Computed values

When rhombohedral scandium gold carbide Sc₂Au₂C (space group R3̄m) is calculated with LDA, the calculated E_gap is 0.00 eV. We ran optB88-vdW on TaPtGa (space group P63/mmc) and found that its average volume per atom is 16.0 Å³ per atom. When trigonal beryllium telluride BeTe (space group P3̄m1) is calculated with HSE06+BSE, the index of refraction at 589 nm (excitons included) is 2.858. In experiments on BeTe (F-43m), the refractive index is 2.65 (at 589 nm). We ran PBEsol on La2Fe3MoC4 (space group C222) and found that its compression modulus is 132 GPa.